DFT results

## pristine ruthenium (0001) substrate, C atom (in CH3; bonded to 3 H, and to 3 Ru of the surface) of reacted AlHMe2 (split into CH4Al (on Ru) and CH3 (on Ru)), coverage 0.99 per nm²
r2SCAN ΔSCF on r2SCAN+rVV10 geometries results
remark: not checked against measurements; other products may be lower
core-level C 1s binding-energy shift (relative to C bonded to 3 H and Al in gaseous AlHMe2, after adding the adsorbate-free surface's work function): -0.53 eV
initial-state part of the C 1s shift (relative to C bonded to 3 H and Al in gaseous AlHMe2, after adding the adsorbate-free surface's work function): 2.78 eV
final-state (screening) part of the C 1s shift (relative to C bonded to 3 H and Al in gaseous AlHMe2, after adding the adsorbate-free surface's work function): -3.31 eV

## an isolated pair of neutral Xe and Tl atoms, lowest electronic state found, the interaction energy over the bare nuclei's repulsion
scalar-relativistic r2SCAN results
remark: not checked against measurements; lacks spin-orbit coupling, which matters here
screening function at an interatomic distance of 2 Å: 0.000305
screening function at an interatomic distance of 2.2 Å: 0.000174
screening function at an interatomic distance of 2.4 Å: 9.74e-05
screening function at an interatomic distance of 2.6 Å: 5.21e-05
screening function at an interatomic distance of 2.8 Å: 2.57e-05
screening function at an interatomic distance of 3 Å: 1.09e-05

## cubic iridium (Ir) (Fm-3m), Ti substituting for Ir at the (111) coherent twin boundary
r²SCAN results
titanium Bader net charge at the nearest site to the fault plane: 1.61 e
nearest-neighbour distance of Ti at the site closest to the fault plane: 2.697 angstrom
Q<sub>Bader</sub>(Ti), far from the fault: 1.61 e
shortest interatomic distance to Ti at a site far from the fault: 2.698 angstrom
relaxation volume at a bulk-like site far from the fault plane: 0.4 Å^3

## In-Ga-Zn oxide (amorphous, 2:1:3 metal atomic ratio), O atom (bonded to 1 Ga and 3 Zn; to 2 Ga and 2 Zn without the defect; 2.61 Å from the defect) at an O vacancy (charge 0; the missing O was bonded to 1 In, 1 Ga and 2 Zn; nearest metals Ga at 1.7 Å, In at 1.9 Å, Zn at 2.0 Å, Zn at 2.6 Å and Ga at 2.8 Å)
r²SCAN results
remark: not checked against measurements; a learned potential made the glass; it may ionize in a larger cell; with the core hole its sign may differ
initial-state O 1s core-level binding energy shift relative to the O average in the defect-free film: -0.03 eV
O 1s BE shift (initial state only, same atom, defective minus pristine): -0.46 eV

## low-density amorphous InGaZnO<sub>4</sub> (5.24 g/cm³), Ga atom (bonded to 4 O; 3.97 Å from the defect) at interstitial H (charge -1; as a hydroxyl; nearest metals Zn at 2.5 Å, In at 2.5 Å, In at 2.6 Å, Zn at 2.6 Å and In at 3.6 Å)
r²SCAN results
remark: such values missed their lab check; a learned potential made the glass; metals trap two of the electrons, and in HSE06 such forms are almost never as stable as charge +1; includes a lasting rearrangement of the glass
nuclear quadrupole coupling constant C_Q of ⁷¹Ga: -13.7 MHz
electric field gradient asymmetry parameter: 0.71

## one Y atom on free-standing graphene with a Stone-Wales defect, where it lands
r2SCAN+rVV10 results
remark: the atom heals the defect
Bader charge on the Y atom: 1.02 e
shortest Y-C distance: 2.56 angstrom

## pristine (0001) face of the α polymorph of Al<sub>2</sub>O<sub>3</sub>, ordered monolayer of the amine C10H6F17N (R-NH2 → RNH2*, R = 1H,1H,2H,2H-perfluorodecyl), 2.56 molecules per nm², 1 per cell
optB88-vdW on rev-vdW-DF2 geometries results
remark: not checked against measurements
monolayer formation energy per molecule from the uncoated substrate and the vapor (negative values favorable): -3.00 eV

## gas-phase reaction Ge(iPr-amd)2 + H2O → Ge(OH)(iPr-amd) + HiPr-amd, iPr-amd: N,N'-diisopropylacetamidinato
ωB97M(2)//PBE0-D3(BJ) results
remark: not checked against measurements
ΔH_298K for the reaction: -16.6 kJ/mol

## hydrogenated amorphous SiCN with 21 atomic percent hydrogen (simulated as Si<sub>46</sub>N<sub>32</sub>C<sub>26</sub>H<sub>28</sub>), reaction Si-N + HF → Si-F + H-N of one molecule with one Si-N bond, at one 1.81 Å bond picked for a low transition state, with the attacked Si bonded to 2 N and 2 C, and the leaving N to 3 Si at angles of 95° and 130° to the bond
r2SCAN+rVV10 results
remark: barely checked against measurements; the glass is a bond-switching model; this glass's gap and easiest reactions may be those of defects; probably about 0.2 eV too low, to judge by coupled cluster on molecules; the highest of 2 saddles
E<sub>TS</sub> (vs. free gas + empty glass): -0.19 eV
ΔE‡ relative to the molecule's lowest minimum beside the bond: 0.11 eV

## BCl on Rh(111)
optB88-vdW//rev-vdW-DF2 results
remark: the same calculation in rev-vdW-DF2 missed its lab check
formation energy relative to BH<sub>3</sub>(g), HCl(g) and H<sub>2</sub>(g): -2.76 eV

## bare Mo(110), reaction [C4H7O]* + Mo(CO)6 → [C4H7O]Mo(CO)5* + CO at a full inhibitor layer of butanal (bound by butanal → C4H7O* + ½ H2; 5.9 per nm²), less one molecule per cell,, 1.54 nm² cell, gas at 10 Pa
transition-state theory on optB88-vdW//r2SCAN+rVV10 results
remark: not checked against measurements; a higher saddle may lie on the way; an unconfirmed saddle; with estimated vibrations
log10 of the forward rate constant from the adsorbed state (s⁻¹) at 250 °C: -14.1

## β-Si<sub>3</sub>N<sub>4</sub>(0001) surface with 6.0 NH<sub>2</sub>/nm² and 6.0 NH/nm², reaction N-H* + AlCl3 → N-AlCl2* + HCl (first ligand exchange), 1.50 nm² cell
r2SCAN+rVV10 results
ZPE(adsorbed state before reaction) − ZPE(separated reactants): 0.03 eV
ΔE<sub>ZPE</sub> of the overall reaction, from separated reactants to separated products: -0.13 eV

## beta-ZrF<sub>4</sub> (100), reaction Zr(PMe3)* + 4 F* → Zr vacancy + ZrF4(PMe3)(g) at a top Zr atom (originally bonded to 6 F), 1.54 nm² cell
r2SCAN+rVV10 results
remark: not checked against measurements
desorption energy of the etching product: 4.21 eV

## Cu<sub>2</sub>O(100) slab with 5.6 bridge-bonded OH per nm² (native Cu oxide model), reaction O-H* + Ru(PhEt)(Et-chd) → O-Ru(PhEt)(Et-chd·H)* (Ru(PhEt)(Et-chd) = (1-ethyl-1,4-cyclohexadiene)(ethylbenzene)ruthenium), 1.43 nm² cell
rev-vdW-DF2//r2SCAN+rVV10 results
remark: not checked against measurements
reaction energy from the separated reactants to the adsorbed products: -0.11 eV

## wet-etch reaction in which aqueous OH⁻ breaks the Si-Si bond of silicon modeled as a SiH<sub>2</sub>(OH)-Si(OH)<sub>3</sub> cluster, 3 further explicit waters, etchant at 1 mol/L, associative path
ωB97M-V/SMD//B3LYP-D4 results
remark: this method missed its lab check
E<sub>el</sub>(reactant complex) − E<sub>el</sub>(separated reactants): -100.6 kJ/mol
electronic energy ΔE of transition state 1 (2 hydrogen transfers and Si–O bond formation) referenced to the free reactants: -50.2 kJ/mol
electronic energy of adduct IM1 with respect to the separated reactants: -81.5 kJ/mol
TS2 electronic energy referenced to the free reactants (Si-Si bond-breaking step): -45.1 kJ/mol
ΔE<sub>elec</sub> of INT2 (bond broken, new group on the center) vs. separated reactants: -79.2 kJ/mol
electronic energy of TS3 (H transfer) relative to the separated reactants: -66.4 kJ/mol

## SrOs2P2 (I4/mmm), r2SCAN structure
r2SCAN+SOC results
ρ₀λ product along a (constant mean free path approximation): 16.6 ×10⁻¹⁶ Ω m²
ρ₀λ product along c (constant mean free path approximation): 29.0 ×10⁻¹⁶ Ω m²
product of bulk resistivity and electron mean free path ρ<sub>0λ</sub> (constant λ, conductivity averaged over directions): 19.4 ×10⁻¹⁶ Ω m²

## gas-phase dissociation AlCpH2⁻ (rearranged) → AlH2⁻ + Cp
ωB97M-V//ωB97X-D3(BJ) results
remark: not checked against measurements; the ion is at best metastable
ΔE of dissociation at 0 K: 2.39 eV

## cubic tantalum metal (Ta) (Im-3m), step edge parallel to [001] between (110) terraces, unreconstructed, one layer high, from the vicinal (320) surface with terraces 11.6 Å wide
r2SCAN+rVV10 on rescaled PBEsol geometries results
remark: this method missed its lab check
formation energy per step-edge period: 459 meV
formation energy per unit length of step edge: 139.1 meV/Å

## rutile titania, Pd<sub>Ti</sub> center
r²SCAN results
closest palladium–oxygen distance, charge state -1: 2.02 angstrom
displacement of Pd from the lattice site in charge state -1: 0.01 angstrom
closest palladium–oxygen distance, charge state -2: 2.08 angstrom
displacement of Pd from the lattice site in charge state -2: 0.00 angstrom
closest palladium–oxygen distance, charge state -3: 2.10 angstrom
displacement of Pd from the lattice site in charge state -3: 0.00 angstrom

## cubic gold (Au) (Fm-3m), Pb_Au at the (111) intrinsic stacking fault
r2SCAN (VASP) results
remark: this method missed its lab check
Δγ per 1% of sites (dilute random solution estimate): -3.4 mJ/m²

## oxygen vacancy near the a-HfO<sub>2</sub>/a-SiO<sub>2</sub> interface, 5.5 Å into the amorphous HfO2 from interface 1, total charge +1, reaction: H in the O vacancy → the vacancy + H on a nearby anion
HISS + transition-state theory with a kT/h prefactor results
remark: one path at one site in one model; not checked against measurements
log10(k<sub>f</sub>/s⁻¹) with zero-point energy correction at 125 °C: -25.2
log10(k<sub>f</sub>/s⁻¹) with zero-point energy correction at 400 °C: -9.4

## Al(C<sub>2</sub>H<sub>5</sub>)<sub>3</sub> + CH<sub>3</sub>OH → Al(C<sub>2</sub>H<sub>5</sub>)<sub>2</sub>(CH<sub>3</sub>O) + C<sub>2</sub>H<sub>6</sub> protolysis transition state in the gas phase, singlet path
ωB97X-D3(BJ) results
imaginary frequency magnitude: 1218 cm-1
Al–H bond length (additional bond between the reactants): 1.80 angstrom
Mayer bond order of the additional Al–H bond between the two reactants: 0.13
sum of Hirshfeld charges on the atoms of the first reactant: -0.03 e

## surface reaction MoO(ads) → Mo(ads) + O(ads) on Si-terminated Mo<sub>3</sub>Si(110)
optB88-vdW//rev-vdW-DF2 results
remark: the same calculation in rev-vdW-DF2 missed its lab check; the saddle has no imaginary mode on a rigid slab
activation energy (E<sub>a</sub>) relative to the adsorbed reactant state: 0.92 eV

## isolated Rh atom on defective free-standing ML 1H-NbS<sub>2</sub> (one V_S, upper S sublayer)
RPBE on rev-vdW-DF2 geometries results
remark: not checked against measurements; a trap on the path costs more to leave; from below, a trap on the path costs more to leave
top-to-bottom penetration barrier (E<sub>b</sub>) from the as-landed adsorbed state: 1.38 eV
through-sheet diffusion barrier from below, starting at the landing site: 1.33 eV